* tetragonal Zr2Sc2Co3Ga (P4mm), superlattice with 2/2 periodicity: r²SCAN density of states within about 0.4 eV of the Fermi level 0.398 states/eV per atom, spin polarisation near the Fermi level 47.41 %, largest spin moment on one atom 1.403 μB
* orthorhombic YCo2Si (Cmcm): r²SCAN volume 15.2 Å³ per atom
* tetragonal ErIrGe3 (I4mm): PBEsol+SOC density of states within about 0.4 eV of the Fermi level 1.184 states/eV per atom, largest spin moment on one atom 2.297 μB, largest orbital moment on one atom, in size 3.622 μB
* tetragonal TaTiSi (P4/nbm), superlattice with 2/2 periodicity: r²SCAN volume 15.7 Å³ per atom
* orthorhombic VMnCr (Cmmm), superlattice with 1/1 periodicity: TM density of states within about 0.4 eV of the Fermi level 0.826 states/eV per atom
* orthorhombic SnGeO4 (Cmmm): PBE0-1/3 calculated band gap 4.54 eV
* rhombohedral NbSeS (R3m), superlattice with 1/1 periodicity: r²SCAN+D3(BJ) density 5.379 g/cm³, mean distance to the nearest neighbour 2.514 Å, lattice constant a 3.422 Å, lattice constant c 18.62 Å, mean distance from S to its 3 nearest neighbours 2.472 Å, mean distance from Se to its 3 nearest neighbours 2.598 Å
* rhombohedral Pt2Mg3Ag3 (R-3m), superlattice with 1/1 periodicity: GGA-PBEsol volume 16.4 Å³ per atom
* MoFe3 (Cmcm): PBEsol+DMFT largest lasting moment of a d shell in the paramagnet 2.042 μB, largest instantaneous moment of a d shell 2.489 μB
* rhombohedral Cs2LuScTe4 (R-3m), superlattice with 2/2 periodicity: HSE06 calculated band gap 1.77 eV
* tetragonal MgTaPtAu (P4mm), superlattice with 3/3 periodicity: MACE-MPA-0 (machine-learned potential) volume 16.8 Å³ per atom
* monoclinic Mg2Zn2S2SeTe (Pm), superlattice with 2/2 periodicity: r²SCAN electron effective mass 0.22 electron masses